Computed values

| Formula | Space group | System | Theory | Remark | Result | measured |
|---|---|---|---|---|---|---|
| orthorhombic RuNiAl₁₂ | Amm2 | neutral vacant Al site (next to 10 Al and 1 Ru), 42-atom cell, from the pure elements | LDA | doubtful: it includes the strain energy of another functional's geometry | defect formation energy 0.05 eV | - |
| rhombohedral K₃WO₃F₃ | R3 | Cl at the O position, 1 in 9 | RS-DDH | doubtful: the result may have an error that comes from the set-up or the analysis | maximum local spin moment 0.434 μ_B | - |
| rhombohedral Ga₄AlAsSb₄ | R3m | Cd at the Al position, 1 in 4 | SevenNet-l3i5 (machine-learned potential) | - | ΔE_sub 0.25 eV | - |
| trigonal TiTaW | P3m1 | Hf at the Ta position, 1 in 9 | r2SCAN+rVV10 | doubtful: it includes the strain energy of another functional's geometry | ΔE_sub 0.50 eV | - |
| orthorhombic Ca₂SnSe₄ | Pbam | (010)-oriented surface, 5.8 Å film | PBEsol+D3 | - | conduction band minimum below the vacuum level 4.19 eV | - |
| MgP2 | Pna21 | - | PBEsol | - | E_f -0.36 eV per atom | - |
| monoclinic PtCu₅ | P2/m | (001)-oriented surface, 12.5 Å film | r2SCAN | - | D(E) averaged from about 0.2 eV below to about 0.2 eV above EF 0.361 states/eV per atom | - |
| rhombohedral Ta₂W₂O₁₁ | R3̄m | vanadium at the Ta position, 1 in 4 | r2SCAN+D3(BJ) | - | calculated largest gap near EF 1.706 eV; calculated E_LUMO − E_HOMO 1.706 eV | - |
| W5Al2C3 | R-3m | Mo substituting for W (site 3 of 3), 1 in 20 | r2SCAN+rVV10 | doubtful: the cells may differ in a second way, such as a distortion that only some of them made, so their differences needn't come from the stated change | ΔE_sub -0.88 eV | - |
| tetragonal LaPdGa₂Al₄ | P4/mmm | neutral vacant Ga site, 32-atom cell | r2SCAN | - | average nearest-neighbor outward relaxation at the defect site -0.137 Å; maximum change in position of a host atom 0.198 Å | - |
| SnO2 | Fd-3m | (001) surface, 6.7 Å film | LDA | - | conduction band minimum below the vacuum level 5.56 eV | SnO2 (P42/mnm): electron affinity = 4.8 eV |
| rhombohedral InAl₅N₄As₂ | R3 | Zn at the Al position (site 2 of 3), 1 in 10 | DD-RSH-CAM | - | calculated E_LUMO − E_HOMO 0.000 eV; maximum local spin moment 0.201 μ_B | - |